{"formula": "C₃Cl₆", "sg": "Cm, No. 8", "xc": "r²SCAN+rVV10", "net moment [μB per atom]": 0.00}
{"formula": "NaLiSb₂O₆", "sg": "P3̄1m, No. 162", "xc": "DFT-HSE06", "net moment [μB per atom]": 0.00}
{"formula": "KOH·H₂O", "sg": "Cmc2₁, No. 36", "xc": "r²SCAN+rVV10", "net moment [μB per atom]": 0.00}
{"formula": "Cs₂MgVF₆", "sg": "Fm3̄m, No. 225", "xc": "r²SCAN+U", "remark": "the magnetic order is undecided", "net moment [μB per atom]": 0.30}
{"formula": "YFeCo", "sg": "P4/nmm, No. 129", "xc": "DFT-PBE", "net moment [μB per atom]": 1.01}
{"formula": "NbBr₄", "sg": "C2/m, No. 12", "xc": "PBE+D3", "net moment [μB per atom]": 0.00}
{"formula": "K₄Ti₂Ta₂O₁₁", "sg": "Cm, No. 8", "xc": "r²SCAN+U", "net moment [μB per atom]": 0.00}
{"formula": "RbNaPb₂Se₃", "sg": "P1̄, No. 2", "xc": "DFT-r2SCAN", "net moment [μB per atom]": 0.00}
{"formula": "PuPtZn", "sg": "Imma, No. 74", "xc": "DFT-PBE", "net moment [μB per atom]": 0.00}
{"formula": "LuHfBi", "sg": "I4/mmm, No. 139", "xc": "DFT-r2SCAN", "net moment [μB per atom]": 0.00}
{"formula": "CsCl-type CaPd", "sg": "Pm-3m", "xc": "DFT-r2SCAN", "net moment [μB per atom]": 0.00}
{"formula": "LiCoSe2", "sg": "P-3m1", "xc": "r²SCAN+rVV10", "net moment [μB per atom]": 0.00}
{"formula": "Tl₂Bi₂CuO₅", "sg": "P4, No. 75", "xc": "r²SCAN+rVV10", "net moment [μB per atom]": 0.00}
{"formula": "ZrRu₂Zn", "sg": "Fm3̄m, No. 225", "xc": "DFT-r2SCAN", "net moment [μB per atom]": 0.00}
{"formula": "Mn₂NiAl", "sg": "P4mm, No. 99", "xc": "r²SCAN+rVV10", "net moment [μB per atom]": 0.00}
{"formula": "Au₄IrO₄", "sg": "C2/m, No. 12", "xc": "DFT-r2SCAN", "net moment [μB per atom]": 0.00}